Simulation summary

r²SCAN+rVV10 run on Ca3H2F4 (P-3m1) finished: formation energy per atom = -3.07 eV/atom
r2SCAN run on La2PaPO4 (R-3m) finished: formation energy per atom = -3.41 eV/atom
r²SCAN+rVV10 run on Zn2Al2S5 (C2) finished: mean atomic volume = 20.4 A^3/atom
r2SCAN run on W12HgC11 (P-6m2) finished: calculated energy gap = 0.00 eV